[hybrid DFT (HSE06)] orthorhombic Hf1 O2 [Pca2₁, #29], O self-interstitial (Oᵢ), charge -1, spin 1/2, about C1 symmetry, nucleus: O with 1 O at 2.00 Å and 4 Hf at 2.07 to 2.88 Å, part of the defect and with the most spin (remark: this charge is never the stable one; the electron may be partly the host's own): a_iso(¹⁷O) = -64.3 MHz, anisotropic part b of the ¹⁷O hyperfine interaction (A∥ = a_iso + 2b) = -90.9 MHz, ¹⁷O C_Q = -8.32 MHz, η_EFG = 0.21, Voronoi atomic spin population ρ = 0.553 electrons, spin-up minus spin-down s occupation in the atom's PAW sphere = 0.012 electrons
[hybrid DFT (HSE06)] alpha-quartz SiO2 [P3221], F on O's site next to P on Si's site, charge +1, spin 1/2, about C1 symmetry, nucleus: O with 2 Si at 1.61 to 1.62 Å, 3.32 Å from the atom with the most spin (remark: this charge is never the stable one): a_iso(¹⁷O) = -2.93 MHz, anisotropic part b of the ¹⁷O hyperfine interaction (A∥ = a_iso + 2b) = -1.08 MHz, ¹⁷O C_Q = -5.32 MHz, η_EFG = 0.21, Voronoi atomic spin population ρ = 0.009 electrons, p-orbital spin population in the atom's PAW sphere = 0.004 electrons
[PBEsol on HSE06 geometries] alpha-Al2O3 [R-3c], N on O's site next to interstitial H, charge -1, spin 1/2, about C1 symmetry, nucleus: O with 4 Al at 1.87 to 1.98 Å and 1 H at 2.04 Å, 2.04 Å from the atom with the most spin, mean of 2 alike (remark: this charge is never the stable one): a_iso(¹⁷O) = -37.1 MHz, anisotropic part b of the ¹⁷O hyperfine interaction (A∥ = a_iso + 2b) = -9.18 MHz, ¹⁷O C_Q = 2.12 MHz, Voronoi atomic spin population ρ = 0.053 electrons